First-principles data

When an antiparallel PtSe2/HfS2 heterobilayer with AbC BaC stacking (PtSe2 on top) (sites lettered from the bottom, anions in capitals, strained to a common lattice) is calculated with r²SCAN+rVV10 (remark: not checked against measurements), the valence band maximum relative to the vacuum above (at 0.16 of the way from Γ to M) is -5.892 eV, the share of the valence band maximum on layer 1 from the bottom is 0.00 %, the share of the valence band maximum on layer 2 from the bottom is 100 %, the conduction band minimum relative to the vacuum above (at M) is -5.191 eV, the share of the conduction band minimum on layer 1 from the bottom is 99 % and the share of the conduction band minimum on layer 2 from the bottom is 1 %.